Sr₂TiPbO₆ (P4/mmm) / MACE-MPA-0 (machine-learned potential) / second-order elastic constant C44: 60.86 GPa
ordered Y₅Ge₁.₅Si₁.₅ (P6̄2m) / r²SCAN (remark: doubtful: it includes the strain energy of another functional's geometry) / E_f: -0.88 eV per atom
rhodochrosite (MnCO₃) / PBE+U / calculated VBM–CBM gap: 4.09 eV
ordered Mg₀.₇₅Zn₀.₂₅O (Cmmm) / GGA-PBE / energy relative to the C2/m phase: 0.85 meV/atom
WO₂ (P4₂/mnm), lattice fixed to that of SnO₂ / PW91 (remark: without LO-TO splitting) / top zone-centre optical mode: 516 cm⁻¹
BaCaNb₂O₆ (P4/mmm) / AM05 (remark: doubtful) / DOS within ~0.2 eV of EF: 0.242 states/eV per atom
NiAl7 (Cmmm) / EAM (force field) / bulk modulus B0: 88 GPa
GaVC₂ (Cm), (001)-plane biaxial strain: +4.5% / GGA-PBEsol / maximum first-shell Ga–neighbour separation r_max: 2.115 angstrom / out-of-plane strain normal to (001): -4.268 %
Ba₂TiNbS₆ (P3̄m1), uniaxial [11̄00] strain of -2.4% / CHGNet 0.3.0 (machine-learned potential) (remark: doubtful: this method may have relaxed the cell to another structure than the given one) / E(ε) − E(0): -1.660 meV/atom / σ_uniaxial (tensile > 0): -0.872 GPa
LiH₂OCl (Cmcm) / GGA-PBE (remark: doubtful) / directionally averaged hole effective mass (harmonic mean): 1.678 mₑ
NbW₂Mo₃ (C2/m), (010)-plane biaxial strain: -1.6% / PET-MAD-S 1.6 (machine-learned potential) / atomic volume: 15.8 Å³/atom
Fe₂SbBr (R3̄m) / PET-OMat-S (machine-learned potential) / E_f: 0.43 eV per atom
ZrSeTe, sheet / GGA-PBE (remark: doubtful) / workfunction: 4.87 eV
GeSiO4 (C2) / GGA-PBEsol / calculated VBM–CBM gap: 4.29 eV
CoNiSi (Amm2) / GGA-PBEsol / calculated VBM–CBM gap: 0.00 eV
AuScSSe (R3m) / PET-OMat-S (machine-learned potential) / atomic volume: 20.7 Å³/atom